{"formula": "CH2CHCCCHCHC(a) → CHCHCCCHCHC(a) + H(a) on the Ir(100) facet", "xc": "r²SCAN+rVV10//rev-vdW-DF2", "remark": "not checked against measurements", "ΔE of reaction with adsorbates at infinite separation [eV]": -0.41}
{"formula": "surface reaction CH2CHCH2* + O* ⟶ CH2CHCH* + OH* on the Rh(100) slab", "xc": "harmonic transition-state theory on r²SCAN+rVV10//rev-vdW-DF2", "remark": "the same calculation in rev-vdW-DF2 missed its lab check on barriers", "log10 of the forward rate constant in site⁻¹ s⁻¹ at 200 °C and unit coverages": 2.3, "log10 of the forward rate constant in site⁻¹ s⁻¹ at 300 °C and unit coverages": 4.0, "log10 of the forward rate constant in site⁻¹ s⁻¹ at 400 °C and unit coverages": 5.2, "lg(k_rev/s⁻¹) at 300 °C, site-normalised, unit coverages": 3.0}
{"formula": "quartz (SiO2)", "sg": "P3_221", "case": "vacancy on the Si sublattice complexed with a vacancy on the O sublattice, lowest formation energy configuration for each q", "xc": "HSE", "remark": "the supercell may bias an open shell's anisotropy; depends on the cell's size; not checked against measurements", "min eig(Pij), elastic dipole tensor, q = -1, EF − E_VBM = 0 (positive for expansion) [eV]": -27.8, "middle eigenvalue of the elastic dipole tensor, charge state -1, EF at the valence band maximum (positive for lattice expansion) [eV]": 0.6, "highest elastic dipole principal value for the defect with charge -1, Fermi level at the top of the valence band (expansion positive) [eV]": 10.6}
{"formula": "Cl_O in amorphous In-Ga-Zn-O (In:Ga:Zn = 2:3:1)", "xc": "DD-PBE0", "remark": "a learned potential made the glass; not checked against measurements; a lower hop is often missed; one hop doesn't show how mobile it is; the sites that gave a value needn't be typical", "site-to-site σ of the lowest single-hop barrier, Cl moving in charge state +1 [eV]": 0.39}
{"formula": "gaseous BMe2(dmp)", "case": "name: (3-dimethylaminopropyl)dimethylborane", "xc": "r²SCAN-D4//ωB97X-D3(BJ)", "remark": "not checked against measurements", "vertical IP [eV]": 8.67, "adiabatic ionisation energy [eV]": 7.54}
{"formula": "wurtzite GaN", "sg": "P6_3mc", "case": "Mn incorporated on the Ga sublattice complexed with Mg incorporated on the Ga sublattice, lowest formation energy configuration for each q", "xc": "r²SCAN", "remark": "not checked against measurements", "(+1/0) thermodynamic transition level above the valence band edge [eV]": 0.82, "d(ET − EV)/dp, +1/0 level [meV/GPa]": 3, "pressure coefficient of EC − ε(+1/0) [meV/GPa]": 33}
{"formula": "reaction Ru(EtCp)(dmpd)* + H* → Ru(EtCp)* + Hdmpd* on Ru(10-15)", "case": "Hdmpd: 2,4-dimethyl-1,3-pentadiene, dmpd: 2,4-dimethylpentadienyl", "xc": "harmonic transition-state theory on rev-vdW-DF2", "remark": "this method missed its lab check on barriers; an adsorbate's ring lies on the surface, and has nearly left its metal; the barrier may be far too high, as the path may not begin at the reactant's lowest pose; only an estimate, as no saddle converged", "lg(k_rev/s⁻¹) at 300 °C, site-normalised, unit coverages": -16.3}
{"formula": "amorphous In-Ga-Zn oxide (In:Ga:Zn = 3:2:1)", "case": "O atom (bonded to 3 In and 2 Zn; 3.63 Å from the defect) at interstitial H (charge +1; as a hydroxyl; nearest metals Ga at 2.3 Å, Zn at 2.5 Å, Ga at 2.7 Å, In at 2.7 Å and Ga at 3.0 Å)", "xc": "r²SCAN", "remark": "such values missed their lab check; a learned potential made the glass", "nuclear quadrupole coupling constant C_Q of ¹⁷O [MHz]": 1.24, "η (EFG)": 0.56}
{"formula": "hexagonal SiC", "sg": "P6_3mc", "case": "interstitial lithium at the basal 90° Shockley partial with an carbon core, 4H polytype, Burgers vector 1/3⟨1-100⟩, line along ⟨11-20⟩, glide plane (0001), core structure: glide set, with the double-period reconstruction, one defect per 12.3 Å of line", "xc": "HSE06 on r²SCAN geometries", "remark": "the same calculation in r2SCAN missed its lab check in Si", "binding energy to the dislocation in charge state +1 (positive = attractive) [eV]": 0.86}
{"formula": "bare GaAs(111)A(2×2) slab", "case": "neutral Te atom on As's site, 1.66 nm² surface cell", "xc": "r²SCAN+rVV10", "remark": "this method missed its lab check; may include the trapping of the dopant's carrier", "sixth-to-second-layer segregation energy for the fourfold site, negative if favorable [eV]": -0.31, "E_seg, 6th → 2nd atomic layer (3-fold site), negative if favorable [eV]": -0.47, "E_seg, 6th → 4th layer (negative if favorable) [eV]": -0.19}
{"formula": "Hf(CH3) adsorbed on Hf/N-terminated HfN(100)", "xc": "rev-vdW-DF2", "Bader net charge Q_ads [e]": 0.01, "work function shift on adsorption at 1 adsorbate per 1.03 nm² [eV]": 0.07, "ω_max of the adsorbate (harmonic) [cm-1]": 2932}
{"formula": "amorphous gallium zinc oxide with an atomic Ga:Zn ratio of 5:1", "case": "O atom (bonded to 2 Ga and 1 Zn; 2.28 Å from the defect) at interstitial H (charge +1; as a hydroxyl; nearest metals Ga at 2.4 Å, Ga at 2.4 Å, Ga at 2.8 Å, Ga at 3.0 Å and Ga at 3.1 Å)", "xc": "LAK on r²SCAN geometries", "remark": "such values missed their lab check; a learned potential made the glass", "nuclear quadrupole coupling constant C_Q of ¹⁷O [MHz]": 4.95}